First-principles data

| crystal | system | functional | remark | Bader charge of the attacked Si [e] | Bader charge of the leaving O [e] |
|---|---|---|---|---|---|
| fluorosilicate glass (SiOF) with 7 atomic percent fluorine (model composition Si₃₆F₈O₆₈) | reaction Si-O + HCl → Si-Cl + H-O of one molecule with one Si-O bond, no molecule present yet, one scissile bond of 1.62 Å chosen for a low-energy TS, Si to be attacked linked to 4 O, leaving-group O linked to 2 Si at 131° to that bond | r²SCAN+rVV10 | the glass is a bond-switching model | 3.28 | -1.62 |